Computed values

With SG4, we obtain for Pb$_{6}$SiO$_{8}$ (F-43m) a direction-averaged hole mass m$_{h}$ (harmonic mean) of 2.337 m0. With DFT-HSE06, we obtain for Co$_{3}$Ni$_{5}$ (P4/mmm) (lattice fixed to that of Co$_{3}$Cu$_{5}$) a calculated energy band gap of 0.00 eV. With DFT-r2SCAN, we obtain for AuAl (P21/m) a volume of 17.1 Å³/atom. Calculations on Pt$_{3}$Ag$_{2}$Cu$_{2}$ (C2/m) with DFT-HSE06 yield a volume of 14.9 Å³/atom.